a 3-atom molybdenum cluster on the α-cristobalite SiO2(101) surface functionalized with 4.9 Si-CH3 groups/nm² was studied in r2SCAN+rVV10 (remark: this method missed its lab check; reactions weren't searched for, so a lower one may exist), where its energy of a form that breaks surface bonds, relative to the lowest intact form equals -0.98 eV.

Within r2SCAN+rVV10, the reaction O-H* + MoCl5 → O-MoCl4* + HCl on O-covered TiN(111) (1 ML O in the sites the next N layer would occupy), 1/3 of the O carrying H (0.93 nm² cell) (remark: the saddle may be that of another motion) is found to have a H-Cl distance at the transition state (a bond that the reaction forms) of 1.29 Å, a Mo-O distance at the transition state (a bond that the reaction forms) of 3.20 Å, a O-H distance at the transition state (a bond that the reaction breaks) of 4.20 Å, a Mo-Cl distance at the transition state (a bond that the reaction breaks) of 2.69 Å, a lower bound on the transition state's imaginary frequency of 115 cm-1 and a zero-point correction to the transition-state energy (relative to the separated reactants) of -0.13 eV.

Within DFT (r2SCAN), a molecule of O2 occupying an interstice of a low-density amorphous InGaZnO4 network (mass density 5.24 g/cm³) (charge -1, as a superoxide ion, with O bonded to Zn at 2.10 Å, In at 2.45 Å, and O bonded to In at 2.34 Å) (remark: a learned potential made the glass) is found to have a O-O bond length of 1.323 Å, a highest harmonic wavenumber of the defect's atoms, with the host held of 1170 cm-1 and a mean Bader charge of that O of -0.38 e.

the aqueous reaction in which H2O2 combined with HCl oxidizes the silicon–silicon bond of SiH(SiH3)2-SiH3 (a molecular model of silicon) (3 further explicit waters, etchant at 1 mol/L, its parts already together, one-step oxidation) was studied in ωB97M-V/SMD//B3LYP-D4 (remark: this method missed its lab check; the change with temperature is unreliable), where its Gibbs energy barrier at 80 °C (largest rise from the reactants or any minimum reached first) equals 152.8 kJ/mol and its log10 of the Eyring rate per bond in s⁻¹ (80 °C, 1 mol/L of preassociated etchant) equals -9.7.

Within hybrid DFT (HSE06), the V_O defect in monoclinic ZrO2 (P21/c, No. 14) (charge -1, spin 1/2, on the O site with 4 Zr at a mean 2.21 Å, about C1 symmetry, nucleus: Zr with 7 O at 2.05 to 2.29 Å, 5.81 Å from the atom with the most spin) (remark: not checked against measurements) is found to have a quadrupole coupling eQVzz/h of ⁹¹Zr of -24.6 MHz and a field-gradient asymmetry η of 0.23.

Within DFT (PBEsol), (Be, O)-codoped zb-GaN (Be on 4.17% of cation sites, O on 4.17% of anion sites) (stress-free, one quasi-random Ga46Be2N46O2 cell) (remark: not checked against measurements) is found to have an energy relative to the wurtzite phase of 11.9 meV per formula unit.

Within r2SCAN+rVV10, the etch step (*N)2(*NH)SiH + HF(g) + H2O(g) → (*N)2(*NH)SiF + H2(g) + H2O(g) (HF replacing H, with H2O as the proton's relay) on β-Si3N4(0001) surface with 6.0 NH2 groups and 6.0 NH groups per nm² (1.50 nm² cell) (remark: not checked against measurements) is found to have a co-adsorption energy of both molecules before reaction (negative if bound) of -1.35 eV, a reaction energy (from the separated reactants to the separated products) of -1.63 eV, a reaction energy (from the separated reactants to the adsorbed products, before desorption) of -2.15 eV and a desorption energy of both gaseous products of 0.52 eV.

Within scalar-relativistic Hartree-Fock, a neutral C atom interacting with a neutral Zr atom in vacuum (lowest electronic state found, head-on collision, by centre-of-mass energy) (remark: not checked against measurements) is found to have a distance of closest approach (at 1000 eV) of 0.3979 Å and a distance of closest approach (at 3000 eV) of 0.2519 Å.

The etch step (*Si)SiBr3 → *SiBr + SiBr2(g) (SiBr2 leaving; once the site has reacted with 2 HBr) on Si(100)-(2×1):Br with one Br on each dimer atom (1.18 nm² cell) was studied in HSE06-D3(BJ)//r2SCAN+rVV10 (remark: r2SCAN+rVV10 missed its lab check on desorption; includes the strain of a crowded layer), where its reaction energy (to the separated products) equals 0.88 eV and its desorption energy of the gaseous product equals 0.63 eV.

gaseous SiH2(NSi2H6) (name: (disilylamido)dihydridosilicon) was studied in ωB97M-V//ωB97X-D3(BJ), where its Si 3p share of the orbital emptied by vertical ionization equals 60 %, its N 2p share of the orbital emptied by vertical ionization equals 15 %, its Si 3s share of the orbital emptied by vertical ionization equals 12 %, its H 1s share of the orbital emptied by vertical ionization equals 11 % and its root-mean-square radius of the orbital emptied by vertical ionization equals 1.8 Å.

IrH(PF3)2 on Al/Ir-terminated IrAl(110) was studied in rev-vdW-DF2, where its net Bader charge on the adsorbate equals -0.54 e, its work function change on adsorption (one adsorbate per 1.02 nm²) equals 0.19 eV and its highest harmonic wavenumber of the adsorbate equals 1601 cm-1.

gaseous InH2(OiPr) (name: dihydrido(isopropoxo)indium) was studied in B2GP-PLYP-D3(BJ)//ωB97X-D3(BJ) (remark: not checked against measurements), where its vertical ionization energy equals 9.42 eV, its adiabatic ionization energy equals 8.65 eV, its vertical electron affinity equals 0.09 eV, its adiabatic electron affinity equals 0.66 eV and its anion vertical detachment energy equals 1.52 eV.